Calculations on Zn substitution for Si at the (011) TB of C54 TiSi₂ (solute coverage of one atom per 1.13 nm², a < b < c setting) with RPBE (remark: not checked against measurements) yield an E_seg at the most stable segregation site, relative to a substitutional site in bulk TiSi₂ (negative if bound) of -0.16 eV.